Simulation summary

Pb₂VO(AsO₄)₂ (P2₁/c); HSE; largest absolute integrated magnetization in any V atomic sphere 0.73 Bohr magnetons
Ta₅NbC₆ (tantalum niobium carbide) (C2/m); r²SCAN; Bader volume averaged over Ta sites 10.7 Å^3; Bader volume averaged over Nb sites 10.9 Å^3; Bader volume averaged over C sites 11.6 Å^3